B20 OsSi, temperature: 300, grain: 20, mass of: Os, mass: 101.1 / Boltzmann equation in r2SCAN, with Os's mass set to 101.1 / coherence fraction κC/(κP + κC) at 300 K from r2SCAN BTE calculations with one element's mass modified 0.61 % / Γ_4ph/Γ_total of heat-carrying phonons at 300 K (r2SCAN, BTE, mass of one element changed) 4.6 % / phonon mean free path at 50% cumulative lattice thermal conductivity at 300 K (BTE, r2SCAN, one element's mass changed) 50.3 nm / κph,a (300 K, r2SCAN BTE, modified mass for one atomic species) 18.87 W/m-K / phonon thermal conductivity along the b axis at T = 300 K from r²SCAN Boltzmann transport calculations with the mass of one atomic species modified 18.87 W/m-K / lattice thermal conductivity along the c axis at 300 K (BTE, r2SCAN, one element's mass modified) 18.87 W/m-K